La2CuTiSe5 (Cmc2_1) / r2SCAN meta-GGA / conduction-band effective mass 1.90 m_0
RbBeUS4 (P2_1/m) / r2SCAN meta-GGA / effective mass of holes in the b direction 0.23 m_0 / mh* (∥ a) 0.46 m_0 / effective hole mass along the ab-plane normal 26 m_0